Calculated properties

1. orthorhombic PdPtTe₂ (Pmmm, #47), substitutional Ag impurity at the Pd site (AgPd), doped with 25% silver: r2SCAN meta-GGA density of electronic states g(E) within roughly 0.4 eV on either side of the Fermi level 0.232 states/eV per atom
2. TiNb3C2N2 (P3m1), Hf substituting for Nb (site 5 of 6), 5.56% Hf: GGA-PBEsol density of electronic states g(E) within roughly 0.4 eV on either side of the Fermi level 0.534 states/eV per atom
3. hexagonal titanium diboride, substitutional Mo impurity at the Ti site (MoTi), substitution level 1/8: r2SCAN meta-GGA density of electronic states g(E) within roughly 0.4 eV on either side of the Fermi level 0.207 states/eV per atom
4. monoclinic VSnS₃Se (P2₁/m, #11): PBE+D3(BJ) density of electronic states g(E) within roughly 0.4 eV on either side of the Fermi level 0.568 states/eV per atom, spin polarization ratio near the Fermi energy 46.91 %, largest atomic spin magnetic moment 0.833 μ_B
5. trigonal NiCuAl (P3m1, #156): GGA-PBEsol density of electronic states g(E) within roughly 0.4 eV on either side of the Fermi level 0.598 states/eV per atom
6. Li4SrPb3N4 (I-42m): GGA-PBE density of electronic states g(E) within roughly 0.4 eV on either side of the Fermi level 0.252 states/eV per atom, highest Γ-point phonon frequency of the simulation cell 668.6 cm⁻¹
7. TaSiC2 (P3m1): SCAN density of electronic states g(E) within roughly 0.4 eV on either side of the Fermi level 0.386 states/eV per atom
8. rhombohedral Sc₃BIn (R3̄m, #166), substitutional Ga impurity at the B site (GaB), substitution level 1/7: r2SCAN meta-GGA (remark: doubtful: the average over energy may be far from the value at the Fermi level itself, and can even change the other way) density of electronic states g(E) within roughly 0.4 eV on either side of the Fermi level 0.696 states/eV per atom
9. tetragonal LaMg₄Si₃ (P4/mmm, #123), neutral missing Si atom (VSi) (9-fold site), 32-atom simulation cell: GGA-PBEsol density of electronic states g(E) within roughly 0.4 eV on either side of the Fermi level 0.351 states/eV per atom
10. rhombohedral TaNb₃C₃ (R3m, #160), substitutional Mo impurity at the Nb site (MoNb) (site 2 of 3), +1.5% biaxial strain in the (0001) plane (indexed on the ordered cell), 1 in 12: r2SCAN+SOC density of electronic states g(E) within roughly 0.4 eV on either side of the Fermi level 0.338 states/eV per atom
11. hexagonal NbSnS₂ (P6₃/mmc, #194), substitutional In impurity at the Sn site (InSn), substitution level 1/8: GGA-PBEsol density of electronic states g(E) within roughly 0.4 eV on either side of the Fermi level 0.360 states/eV per atom
12. hexagonal TiMoS₂Se₂ (P6̄m2, #187), substitutional Sb impurity at the Ti site (SbTi), substitution level 1/4: DFT-LDA density of electronic states g(E) within roughly 0.4 eV on either side of the Fermi level 0.333 states/eV per atom